Calculated properties

When a sheet of Hf3S5Se is calculated with hybrid DFT (HSE06), the electron affinity χ is 4.85 eV.
When a two-dimensional structure of SnBiSbTe4 is calculated with PBE+D3(BJ) (remark: doubtful), the electron affinity χ is 4.25 eV.
We ran hybrid DFT (HSE06) on a two-dimensional structure of CdI2 and found that its electron affinity χ is 3.44 eV.
We ran HSE06@PBE on a sheet of PbI2 and found that its electron affinity χ is 3.54 eV.
When a two-dimensional structure of HfS2 is calculated with hybrid DFT (HSE06), the electron affinity χ is 4.87 eV.
We ran DFT-PBE on a two-dimensional structure of SnSSe (+0.8% biaxial strain in its plane) (remark: doubtful) and found that its electron affinity χ is 5.71 eV.
When a two-dimensional structure of Ga4Te2SeS (-2.4% biaxial strain in its plane) is calculated with HSE06@PBE (remark: doubtful), the electron affinity χ is 3.30 eV.
We ran DFT-PBE on a two-dimensional structure of Sb2Te2S and found that its electron affinity χ is 4.30 eV.